formula	symmetry	theory	result
orthorhombic ZrNi6Ga6	No. 71	r2SCAN	G-modulus 79.2 GPa; Young's modulus 204 GPa; Poisson's ratio ν 0.29; density 8.44 g/cm³; K 161 GPa; universal anisotropy factor A_U 0.15
cubic Ba2ScSnO6	No. 225	r2SCAN	unscreened free-carrier plasma energy ħω_p 1.71 eV; lowest plasmon energy 1.11 eV; optical transparency window width ΔE above the plasmon 4.69 eV; solar-weighted absorptance of an optically thick sample 82 %; luminous transmittance T_lum for a 10 nm thin film 98 %; interband ε_2 averaged over 800–2500 nm 0.99
Y6Ni2Rh	Immm	r2SCAN	ρ × λ (worst axis) 44.6 ×10⁻¹⁶ Ω m²
LaWN3	R3c	r2SCAN	VB1–VB2 splitting 0.63 eV